Calculated properties

CrAu3 in Pm-3m (+1% (001) biaxial strain) was studied in GGA-PBEsol (remark: doubtful), where its E_MCA (positive: easy axis, negative: easy plane) equals -0.050 meV atom⁻¹ and its magnetocrystalline anisotropy constant K (K > 0 for an easy axis) equals -0.481 MJ/m³. Within GGA-PBEsol, SrMgSb in I4/mmm is found to have an average volume per atom of 28.8 A^3/atom. Within PET-OMat-S (machine-learned potential), RuMn3Ag2 in Pm (remark: doubtful) is found to have an average volume per atom of 15.5 A^3/atom. Cd4Se2STe in P1 (ordered, space group P1, 80% unlike pairs) was studied in SCAN, where its mh* (harmonic average over directions) equals 0.265 m0.